Simulation summary

ordered Hg₀.₃₇₅Zn₀.₆₂₅S₀.₁₂₅Se₀.₈₇₅ (space group Pm), neutral Zn-site vacancy (site 4 of 5), 32-atom cell, from the pure elements
functional: rev-vdW-DF2
remark: doubtful: it includes the strain energy of another functional's geometry
E_f: 2.58 eV